First-principles data

Crystal & Space group & Theory & Spectral reflectance R(λ) at 450 nm [%] & Spectral reflectance R(λ) at 550 nm [%] & Spectral reflectance R(λ) at 633 nm [%] & Spectral reflectance R(λ) at 650 nm [%] \\
\hline
Ca2RuO4 & I4/mmm & r2SCAN & 20 & 18 & 12 & 12 \\
SrMgPdSn2 & P4/nmm & r2SCAN & 44 & 46 & 40 & 39 \\
Ta$_{2}$PdS$_{5}$ & Cmcm & r2SCAN+rVV10 & 36 & 31 & 33 & 33 \\
La$_{2}$IrS & R$\bar{3}$m & r2SCAN+rVV10 & 40 & 36 & 35 & 33 \\
FeCo2Ir & Fm-3m & r2SCAN & 56 & 57 & 58 & 58 \\
Ba$_{2}$Sn$_{3}$ & Cmce & r2SCAN & 58 & 52 & 54 & 55 \\
MgPt$_{7}$In$_{2}$P$_{2}$ & I4/mmm & r2SCAN & 60 & 62 & 62 & 62 \\
PdCu$_{5}$Zn$_{2}$ & Pbam & r2SCAN & 58 & 70 & 75 & 76 \\